2H-MoS2 (P63/mmc) with a substitutional Nb_Mo density of 7.7×10²⁰ cm⁻³ (4.17% of the Mo sublattice), bulk layered crystal, periodic array of neutral dopants, at the undoped r2SCAN+rVV10 lattice, no spin-orbit coupling
functional: LAK on r2SCAN+rVV10 geometries
remark: not checked against measurements
shift of the valence band edge on doping (aligned at the host's cores): 0.080 eV
spectral weight kept by the valence band edge: 96 %
share of the valence band edge on Nb: 2.7 %
shift of the conduction band edge on doping (aligned at the host's cores): 0.034 eV
spectral weight kept by the conduction band edge: 97 %
share of the conduction band edge on Nb: 0.4 %

the reaction Al(dmap)* → Al* + dmap* on Cu(111), dmap: 1-dimethylamino-2-propoxide
functional: RPBE//rev-vdW-DF2
remark: this method puts whole depositions too far uphill
reaction energy (each species adsorbed separately): 2.62 eV

a shorted capacitor of tetragonal (P4mm) PbZr0.5Ti0.5O3 (001) between RuO2-ended SrRuO3(001) electrodes, 17 cation planes thick, ending in PbO, ordered alloy, cubic perovskite SrRuO3 strained to fit the film, abrupt single-domain model, planes counted from the interface that the polarization points away from
functional: r2SCAN+rVV10
remark: not checked against measurements
density of states at the Fermi level in cation plane 1: 0.063 per eV per cation
density of states at the Fermi level in cation plane 2: 0.011 per eV per cation
density of states at the Fermi level in cation plane 3: 0.0014 per eV per cation
density of states at the Fermi level in cation plane 4: 0.00027 per eV per cation
density of states at the Fermi level in cation plane 5: 2.6e-05 per eV per cation
density of states at the Fermi level in cation plane 6: 5.7e-06 per eV per cation

gas-phase ion-pair dissociation e⁻ + LaCl3(PH3) → LaCl2(PH3)⁺ + Cl⁻ + e⁻
functional: CCSD(T)//ωB97X-D3(BJ)
remark: not checked against measurements
thermochemical threshold energy at 0 K: 7.24 eV

alpha-quartz SiO2 (P3221), As on Si's site next to Mg on Si's site, charge -1, atom: Mg with 4 O at 1.86 to 1.99 Å, part of the defect
functional: r²SCAN
Bader charge of Mg (ground state): 1.67 e

Cu(CH3C(CH2)CH3) adsorbed on Al-terminated θ-CuAl2(001)
functional: rev-vdW-DF2
remark: this method missed its lab check
formation energy (against Cu(s), CH4(g) and H2(g)): 2.68 eV

amorphous SiOCN with 11 at.% H (Si40O40N18C10H14 model), reaction Si-N + HCl → Si-Cl + H-N of one molecule with one Si-N bond, at one 1.72 Å bond picked for a low transition state, with the attacked Si bonded to 1 O and 3 N, and the leaving N to 1 H and 2 Si at angles of 116° and 116° to the bond
functional: r2SCAN+rVV10
remark: this method missed its lab check on reaction energies; the glass is a bond-switching model; the attacked bond doesn't fully break
reaction energy (from the free gas and the empty glass, negative if favourable): -0.55 eV

zincblende Ge0.5Si0.5, point defect H_i, ordered model, charge -1, no free-carrier scattering
functional: HSE06 (partly with r2SCAN force constants) + T-matrix and Boltzmann transport
remark: the same calculation in r2SCAN missed its lab check on dopants that give free carriers; from a small supercell, whose images affect the defect strongly; the real, disordered material conducts heat much less well
lattice thermal conductivity at 300 K (1e17 defects/cm³): 133 W/(m K)
lattice thermal conductivity at 300 K (1e18 defects/cm³): 132 W/(m K)
lattice thermal conductivity at 300 K (1e19 defects/cm³): 123 W/(m K)
lattice thermal conductivity at 300 K (1e20 defects/cm³): 84.8 W/(m K)
lattice thermal conductivity at 300 K (1e21 defects/cm³): 36.9 W/(m K)

V_O in amorphous Ga-Zn-O (Ga:Zn = 2:1 at. ratio), 168-atom sample no. 5
functional: HISS + transition-state theory with r2SCAN prefactors
remark: a learned potential made the glass; not checked against measurements; a lower path may be missing
activation energy of the defect's diffusivity (charge +2, 100 to 400 °C): 1.70 eV
log10 of the diffusivity's Arrhenius prefactor in cm²/s (charge +2, 100 to 400 °C): -2.1

bare monoclinic ZrO2(-111), etch step *Zr + *OH + HCl(g) → *Zr-Cl + H2O(g) (HCl turning OH into H2O; once the site has reacted with 1 HCl), 1.33 nm² cell
functional: r2SCAN+rVV10
remark: not checked against measurements; other bonds change too
reaction energy (from the separated reactants to the separated products): -0.31 eV
reaction energy (from the separated reactants to the separated products, at the best site found): -0.37 eV
desorption energy of the gaseous product: 0.65 eV

bare Mo(110) versus amorphous TiO2 with 4.1 OH per nm², initial uptake of MoO2Cl2 after the inhibitor butylphosphonic acid (100 Pa; a layer with a one-molecule gap in each cell wherever it stays), precursor at 10 Pa
functional: transition-state theory on rev-vdW-DF2//r2SCAN+rVV10 (no better than guessing on published processes)
remark: this method missed its lab check on sticking probabilities; first steps on ideal surfaces, not a film's selectivity; one patch of a glass that a learned potential made; this approach missed its lab check on selectivity
log10 of the uptake rate on Mo(110) over that on TiO2 (250 °C): -2.4

gaseous Ir(acac), name: (acetylacetonato)iridium
functional: binary-encounter-Bethe (BEB) theory on Hartree-Fock orbitals with an ωB97M-V threshold
remark: not checked against measurements; Hartree-Fock's electronic state may differ from DFT's
electron-impact ionization rate coefficient (Maxwellian electrons, kT = 2 eV): 1.5e-15 m³/s
electron-impact ionization rate coefficient (Maxwellian electrons, kT = 3 eV): 7.9e-15 m³/s
electron-impact ionization rate coefficient (Maxwellian electrons, kT = 5 eV): 3.7e-14 m³/s
electron-impact ionization rate coefficient (Maxwellian electrons, kT = 10 eV): 1.6e-13 m³/s

diamond cubic Si (Fd-3m), Ge on Si's site next to interstitial N, charge 0, spin 1/2, about Cs symmetry, nucleus: Si with 4 Si at 2.36 to 2.45 Å, 5.67 Å from the atom with the most spin
functional: r2SCAN on HSE06 geometries
net spin on the atom (in its Voronoi cell): 0.061 electrons

zircon-type hafnium silicate, point defect La_Hf, in its lowest form at each charge
functional: HSEsol
remark: the supercell may bias an open shell's anisotropy; not checked against measurements
lowest principal value of the elastic dipole (positive if it expands the crystal) (charge +1, Fermi level at the valence band top): 25.3 eV
middle principal value of the elastic dipole (positive if it expands the crystal) (charge +1, Fermi level at the valence band top): 25.9 eV
highest principal value of the elastic dipole (positive if it expands the crystal) (charge +1, Fermi level at the valence band top): 36.7 eV

pseudomorphic Au on bare ZrN(100), 3 monolayers
functional: r2SCAN+rVV10
work function: 5.02 eV
shortest distance from the first layer to substrate N: 2.34 Å
Bader charge per atom of the first layer: -0.28 e
magnitude of the top layer's Hirshfeld spin moment per atom: 0.00 μB
top layer's d-band centre relative to the Fermi level: -3.35 eV

gas-phase dissociation FeCp(SiH3)(CO)2 → FeCp(SiH3)(CO) + CO
functional: ωB97M-V//ωB97X-D3(BJ)
remark: not checked against measurements; the double hybrid and the other functionals disagree
bond dissociation energy at 0 K: 1.64 eV